Calculated properties

[PET-MAD-S 1.6 (machine-learned potential)] cubic ordered Al0.75Ga0.25Sb [P-43m, No. 215]: empirically estimated Vickers hardness = 3.987 GPa, aggregate compressional wave velocity VP = 4.361 km s⁻¹, vt (polycrystal) = 2.422 km s⁻¹, elastic-constant Debye temperature TD = 260.2 K
[PET-OMat-S (machine-learned potential)] tetragonal AlBN2 [P-4m2, No. 115], (100)-oriented surface, film thickness 4.2 Å: surface energy per unit area = 2.2 J/m²
[HSE06] monoclinic Na2CrF4 (sodium chromium fluoride) [P21/c, No. 14], (010)-oriented surface, film thickness 4.7 Å: theoretical Eg = 3.5 eV
[PBEsol] monoclinic Ga2SSeTe [Cc, No. 9], (010)-oriented surface, film thickness 6.9 Å: surface energy per unit area = 0.5 J/m²
[r2SCAN] SrYAu2Al2 [Pmn21]: enthalpy of formation = -0.7 eV per atom
[PBEsol] Ti4AuC2As [P-6m2], Li substituting for Au, 1 in 4: DOS within ~0.4 eV of EF = 0.652 states/eV per atom
[TPSSh] Sr4GeTeI2 [P2/m], neutral Ge-on-I antisite (site 1 of 2), 32-atom cell (remark: doubtful: the moment doesn't fit the electron count, so bands are partly filled on this k-mesh): theoretical max. energy gap near EF = 0.315 eV, theoretical energy separation between the highest filled and lowest empty states = 0.000 eV, total magnetic moment per cell = 2 μB, maximum site-projected spin moment = 0.340 μB
[r2SCAN] Pd4Sn [Fdd2], (100) surface, 9.6 Å film (remark: doubtful: the cells may differ in a second way, such as a distortion that only some of them made, so their differences needn't come from the stated change): DOS within ~0.2 eV of EF = 0.506 states/eV per atom
[PET-OMat-S+D3(BJ) (machine-learned potential)] tetragonal Sr8AuP5 (strontium gold phosphide) [I-4, No. 82], neutral phosphorus vacancy (V_P) (site 1 of 2), 28-atom host supercell, chemical potentials taken from the elemental phases: formation energy E_f = 3.1 eV
[HSE06] A15 niobium-germanium, magnesium incorporated on the niobium sublattice (Mg_Nb), x_Mg = 4.17%: DOS within ~0.4 eV of EF = 0.681 states/eV per atom
[PBEsol] MgFeF4 [C2/c], (001) surface, 5.3 Å film: conduction band minimum below the vacuum level = 4.1 eV
[TM] tetragonal intermetallic Sc2CoNiGa10 [P4/mmm, No. 123]: DOS within ~0.4 eV of EF = 0.332 states/eV per atom